When the reaction O-H* + Mo(NtBu)2(NMe2)2 → O-Mo(NtBu)2(NMe2)* + HNMe2 (Mo(NtBu)2(NMe2)2 = bis(tert-butylimido)bis(dimethylamido)molybdenum) at a full inhibitor layer of (dimethylamino)trimethylsilane (bound by SiMe3(NMe2) + H* → SiC3H9* + C2H7N; 2.8 per nm²) on amorphous SiO2 surface bearing 4.1 OH groups per nm² (1.45 nm² cell, gas at 10 Pa) is calculated with transition-state theory on rev-vdW-DF2//r2SCAN+rVV10 (remark: not checked against measurements; one patch of a glass that a learned potential made; the slab has a lower form; with estimated vibrations), the Arrhenius activation energy of the reaction from the adsorbed state at 250 °C is 2.25 eV, the common logarithm of the forward reaction rate coefficient (per second, from the adsorbed state) at 250 °C is -13.9, the log10(k_rev/s⁻¹) at 250 °C is 11.7 and the log10 of the fraction of impinging molecules that react at 250 °C is -29.5. We ran transition-state theory on rev-vdW-DF2//r2SCAN+rVV10 on the reaction O-H* + Ru(dmbd)(CO)3 → O-Ru(CO)3(dmbd·H)* (Ru(dmbd)(CO)3 = tricarbonyl(2,3-dimethylbutadiene)ruthenium) on β-Si3N4(0001) with 6.0 OH and 6.0 NH per nm² (1.50 nm² cell, gas at 10 Pa) (remark: this method missed its lab check on sticking probabilities; the saddle may be that of another motion; the slab has a lower form) and found that its Arrhenius activation energy of the reaction from the adsorbed state at 250 °C is 1.18 eV, its common logarithm of the forward reaction rate coefficient (per second, from the adsorbed state) at 250 °C is 1.2, its log10(k_rev/s⁻¹) at 250 °C is 4.6 and its log10(r_fwd / s⁻¹) per site at 250 °C, reverse reaction neglected is -8.8.